Simulation summary

Compound & Symmetry & Case & Functional & Average volume per atom [Å³/atom] \\
\hline
Ba2SnTiO6 & P4/mmm & started as Pmm2 & rigid-ion Morse (force field) & 13.4 \\
BaMgCu & P4/nmm & +1% biaxial strain in the (001) plane & PET-OMAD-S (machine-learned potential) & 30.3 \\
GaAl6NAs6 & Cm & +2.4% uniaxial strain along [100] & GFN1-xTB (tight binding) & 20.2 \\
Ga4N3P & Cm & - & DFT-PBEsol & 13.3 \\
ZrTa5C4 & P3m1 & - & DFT-r2SCAN & 13.6 \\
MgZnSSe & Pm & -1.6% biaxial strain in the (001) plane & PET-MAD-S 1.6+D3(BJ) (machine-learned potential) & 21.9 \\
NpAsTe & P4/nmm & - & DFT (LDA) & 23.2 \\
Ga8P4As3Sb & P3m1 & - & DFT-r2SCAN & 22.2 \\